HfO2 [Pca21], Ti on Hf's site next to interstitial H, charge -2, spin 1/2, about C1 symmetry, nucleus: Ti with 7 O at 2.08 to 2.47 Å, part of the defect and with the most spin
functional: HSE06
remark: transition-metal guests' couplings missed their lab check; much of the isotropic part may be the PAW potential's error; the electron may be partly the host's own; the orbital term is left out, and may be large
A_iso(⁴⁷Ti): 46.0 MHz

rock-salt MgO, complex of the H interstitial and a substitutional Ti impurity at the Mg site, charge 0, spin 1/2, about Cs symmetry, nucleus: Ti with 1 H at 1.62 Å and 6 O at 2.15 to 2.18 Å, part of the defect and with the most spin
functional: PBEsol on HSE06 geometries
remark: transition-metal guests' couplings missed their lab check; much of the isotropic part may be the PAW potential's error; the orbital term is left out, and may be large
A_iso(⁴⁷Ti): 35.7 MHz

rutile TiO2 [P42/mnm], Tc on Ti's site, charge +1, spin 1, about C2 symmetry, nucleus: Ti with 6 O at 1.91 to 2.07 Å, 3.63 Å from the atom with the most spin, mean of 2 alike
functional: r²SCAN on HSE06 geometries
remark: hardly checked against measurements for such a metal; in a test radical the isotropic part was over 25% off the all-electron value
A_iso(⁴⁷Ti): -2.11 MHz
⁴⁷Ti anisotropic hyperfine coupling b (A∥ = a + 2b): -0.30 MHz

wurtzite AlN [P63mc], complex of a substitutional Ti impurity at the Al site and a substitutional Sc impurity at the Al site, charge -1, spin 1, about Cs symmetry, nucleus: Ti with 4 N at 2.03 to 2.22 Å, part of the defect and with the most spin
functional: HSE06
remark: transition-metal guests' couplings missed their lab check; much of the isotropic part may be the PAW potential's error; the orbital term is left out, and may be large
A_iso(⁴⁷Ti): 24.0 MHz

tetragonal SrTiO3, substitutional Mn impurity at the Ti site, charge 0, spin 3/2, about C1 symmetry, nucleus: Ti with 6 O at 1.87 to 2.04 Å, 3.87 Å from the atom with the most spin, mean of 3 alike
functional: PBEsol on HSE06 geometries
remark: hardly checked against measurements for such a metal; some of the distortion may be the host's own; its structure isn't quite that of the measured centre
A_iso(⁴⁷Ti): 0.85 MHz
⁴⁷Ti anisotropic hyperfine coupling b (A∥ = a + 2b): 0.02 MHz

4H-SiC [P63mc], Mg on Si's site next to Ti on Si's site, 4H polytype, charge 0, spin 1, on the quasi-cubic site of Si and the quasi-cubic site of Si, about C1 symmetry, nucleus: Ti with 4 C at 1.91 to 2.03 Å, part of the defect, 4.98 Å from the atom with the most spin
functional: HSE06
remark: transition-metal guests' couplings missed their lab check; the ground state is unsure; much of the isotropic part may be the PAW potential's error; the orbital term is left out, and may be large
A_iso(⁴⁷Ti): 0.56 MHz

HfSiO4 [I41/amd], Ti on Hf's site next to a vacancy of O, charge -1, spin 1/2, about Cs symmetry, nucleus: Ti with 7 O at 2.11 to 2.27 Å, part of the defect and with the most spin
functional: r²SCAN on HSE06 geometries
remark: transition-metal guests' couplings missed their lab check; much of the isotropic part may be the PAW potential's error; the orbital term is left out, and may be large; in a test radical the isotropic part was over 25% off the all-electron value
A_iso(⁴⁷Ti): 25.9 MHz

HfZrO4 [Pc], complex of a substitutional Ti impurity at the Hf site and a substitutional Al impurity at the Zr site, polar orthorhombic phase, Hf and Zr in alternate (001) planes, charge 0, spin 1/2, about C1 symmetry, nucleus: Ti with 7 O at 1.89 to 2.60 Å, part of the defect, 3.21 Å from the atom with the most spin
functional: PBEsol on HSE06 geometries
remark: transition-metal guests' couplings missed their lab check; a lower, rearranged state exists
A_iso(⁴⁷Ti): 0.39 MHz
⁴⁷Ti anisotropic hyperfine coupling b (A∥ = a + 2b): -0.18 MHz